Task: estimate the r²SCAN result for AcAgOSe (P4/nmm, No. 129).
Answer: bulk modulus B0 69 GPa

Q: What does r²SCAN give for LaCoC2 (Amm2, No. 38)?
A: The average volume per atom is 14 Å³/atom.

Task: estimate the r²SCAN result for Al3C2 (P-3m1, No. 164).
Answer: D_calc 2.91 g/cm^3, E_compound − E_competing phases 22 meV/atom, cohesive energy Ec 5.38 eV atom⁻¹ and N(EF) 0.02 per eV per atom

Task: estimate the r²SCAN+rVV10 result for Mn3Se2S (Cmcm).
Answer: largest site-resolved magnetic moment 4.27 μ_B, saturation magnetisation μ_0M_s 0.00 T and energy of the lowest non-ferromagnetic order relative to the ferromagnetic state -205 meV per magnetic atom

Task: estimate the r²SCAN result for Co2Sn2Ge (P-3m1).
Answer: average volume per atom 16 Å³/atom

Task: estimate the r²SCAN result for LaZr3N5 (Pnma, No. 62).
Answer: magnetic moment per atom 0.0 μ_B/atom

Task: estimate the r²SCAN result for V8MoGe (P2/m, No. 10).
Answer: average volume per atom 14 Å³/atom

Q: What does HSE06, on optB86b-vdW's cells give for MgZnScAlS5 (Pm, No. 6)?
A: The HSE06 bandgap shift for an in-plane strain of +1% is 18 meV.